Computed values

formula	case	method	remark	Rice-Wang change in cleavage work per impurity atom (negative when embrittling), impurity left in place on cleavage [eV]
Pd impurity at the Σ9 (221)[1-10] symmetric tilt grain boundary in face-centered cubic Cu	one solute atom per 0.77 nm²	RPBE	only its sign in r2SCAN was checked against measurements	0.00